With r²SCAN-D4//ωB97X-D3(BJ), we obtain for the gas-phase abstraction SiH(CH3)3 + F → SiH(CH2)(CH3)2 + HF a heat of reaction ΔH at 298 K of -150.2 kJ/mol.
With PBE0-D3(BJ)//ωB97X-D3(BJ), we obtain for the homogeneous gas reaction GeH₄ + Br → GeH₃ + HBr (abstraction by Br) a heat of reaction ΔH at 298 K of -12.9 kJ/mol.
Calculations on the gas-phase protolysis Pt(MeCp)(CH3)I2 + HI → Pt(MeCp)I3 + CH4 with PW6B95-D3(BJ)//ωB97X-D3(BJ) (remark: the same calculation in ωB97M-V missed its lab check on transition metals' reaction enthalpies) yield a heat of reaction ΔH at 298 K of -93.9 kJ/mol.
With ωB97M-V//ωB97X-D3(BJ), we obtain for RhCl(PF₃)₂ + HN(CH₃)₂ → Rh(N(CH₃)₂)(PF₃)₂ + HCl (protonolysis, gas phase) (remark: this method missed its lab check on transition metals' reaction enthalpies) a heat of reaction ΔH at 298 K of 73.7 kJ/mol, a reaction free energy ΔG at 100 °C and 1 bar of 84.4 kJ/mol, a reaction free energy ΔG at 200 °C and 1 bar of 87.5 kJ/mol, a reaction free energy ΔG at 300 °C and 1 bar of 90.3 kJ/mol and a reaction free energy ΔG at 400 °C and 1 bar of 93.1 kJ/mol.